DFT results

| formula | space group | system | method | remark | result |
|---|---|---|---|---|---|
| Cs3RhF6 | R-3 | - | PBEsol | doubtful | electron effective mass 2.16 m0 |
| FeNiSe | P-3m1 | in the unit cell of FeNiTe | SOGGA | - | calculated energy band gap 0.0 eV |
| CdCsF5Rb2 | Immm | - | HLE17 | - | calculated energy band gap 6.3 eV |
| Ge3Mo2Si3Ti | C2 | +2.4% [010] uniaxial strain, lateral dimensions fixed | r2SCAN | - | electronic DOS in a window of about ±0.2 eV centered on the Fermi energy 0.339 states/eV per atom; strain energy 7.864 meV atom⁻¹; stress along the uniaxial loading direction (positive for tension) 7.018 GPa |